[r²SCAN] LiAgF2 [R-3m]: magnetization M = 0.0 μB per atom